Within DFT-HSE06, NiSeO4 (nickel selenate) (space group No. 63) (remark: without scattering by spins) is found to have a lattice thermal conductivity along a at 300 K by the Boltzmann equation in HSE06 of 9.49 W/(m K), a lattice thermal conductivity along b at 300 K by the Boltzmann equation in HSE06 of 8.03 W/(m K), a lattice thermal conductivity along c at 300 K by the Boltzmann equation in HSE06 of 6.55 W/(m K), a mean lattice thermal conductivity with one isotope of each element at 300 K by the Boltzmann equation in HSE06 of 8.14 W/(m K) and a lattice thermal conductivity in its best direction at 300 K by the Boltzmann equation in HSE06 of 9.49 W/(m K).
AgCdInPo3 (space group No. 8) was studied in Boltzmann equation in r2SCAN, where its share of the lattice thermal conductivity that is tunnelling between modes at 300 K by the Boltzmann equation in r2SCAN equals 8.00 % and its mean width of the phonons, as a share of their frequency, at 300 K by the Boltzmann equation in r2SCAN equals 6.60 %.